{"formula": "Magnéli phase V8O15", "xc": "r2SCAN+U", "bulk modulus [GPa]": 207}